DFT results

| compound | space group | theory | remark | result |
|---|---|---|---|---|
| Rh4Zn2InSn | P4/mmm | r2SCAN | - | reflectance (450 nm) 47 %; reflectance (550 nm) 54 %; reflectance (633 nm) 52 %; reflectance (650 nm) 52 % |
| ZrTiNi₂Ge₄ | P4mm | r2SCAN | - | shear modulus 79.6 GPa; Young's modulus 199 GPa; Poisson ratio 0.25; density 7.40 g/cm³; hydrostatic bulk modulus 131 GPa; universal anisotropy index 0.34 |
| In₂ClF | P2₁/m | r2SCAN+rVV10 | - | electron density of states mass 0.61 m_e; effective density of conduction states at 300 K 1.2e+19 per cm³; distance to the next conduction band 0.27 eV; hole mass 0.39 m_e; hole density of states mass 0.41 m_e; effective density of valence states at 300 K 6.5e+18 per cm³ |
| La₃Ni₆Rh₂Pt | R-3m | r2SCAN | - | site moments (Ni) 0.35 μB; site moments (Rh) 0.46 μB |
| CaYGa₄ | P6/mmm | r2SCAN | - | nearest neighbours (Ga–Ga) 2.42 Å; nearest neighbours (Y–Ga) 3.17 Å; nearest neighbours (Ca–Ga) 3.32 Å |
| HfGaSi | Cmcm | r2SCAN | - | bulk modulus 126 GPa |
| Sr₃Cu₄Sn₄ | Immm | r2SCAN | - | states at the Fermi level 0.39 per eV per atom |
| RbNa₂Fe₃(P₂O₇)₂Cl | C2/c | r2SCAN+U | - | Curie Weiss temperature -33 K |
| HfSnSe4 | P2/m | r2SCAN+rVV10 | - | permittivity at 633 nm (ε1) 9.3; permittivity at 633 nm (ε2) 9.6 |
| bismuth oxide iodate | Pca2₁ | r2SCAN+rVV10 | - | electrons per atom (filled shells, Bi 6s) 1.8; band centre from the valence band top (filled shells, Bi 6s) -7.89 eV; electrons per atom (filled shells, Bi 6p) 1.3; band centre from the valence band top (filled shells, Bi 6p) -3.52 eV; electrons per atom (filled shells, I 5p) 2.2; band centre from the valence band top (filled shells, I 5p) -5.41 eV |
| Nd₃NiGaSe₇ | P6₃ | r2SCAN | 4f levels left out; 4f moments left out | gap slope with pressure -25.7 meV/GPa; calculated gap slope with log volume 1.35 eV; calculated least direct gap slope with log volume 0.84 eV; log moment slope with log volume 0.12; hydrostatic bulk modulus 52.5 GPa |
| Ac₄GaCl₅ | Immm | r2SCAN+rVV10 | - | calculated band gap 0.0 eV |
| Sc₂InSe₄ | Cmcm | r2SCAN | - | elastic constant (C44) 30.4 GPa; elastic constant (C55) 13.9 GPa; elastic constant (C66) 35.6 GPa |
| CsNa₂Ca₂F₇ | I4/mmm | r2SCAN | - | quadrupole coupling size (Na) 1.65 MHz; highest NQR line (Na) 0.823 MHz; field gradient Vzz (Ca) -0.33 ×10²¹ V/m²; field gradient's asymmetry (Ca) 0.00; quadrupole coupling size (Ca) 0.329 MHz; highest NQR line (Ca) 0.071 MHz |
| Cu₅As | Cmme | r2SCAN | - | nearest neighbours (Cu–Cu) 2.50 Å; nearest neighbours (Cu–As) 2.58 Å |
| SrPtP₂ | P2/m | r2SCAN | - | field gradient Vzz (Sr) 3.22 ×10²¹ V/m²; field gradient's asymmetry (Sr) 0.17; quadrupole coupling size (Sr) 23.8 MHz; highest NQR line (Sr) 3.95 MHz; field gradient Vzz (P) 7.41 ×10²¹ V/m²; field gradient's asymmetry (P) 0.42 |